Compound  Space group  Case  Theory  Remark  WF [eV]
Ni  Fm-3m  (5 -1 1) surface, unreconstructed, vicinal to (100)  LDA on rescaled PBEsol geometries  not checked against measurements  5.17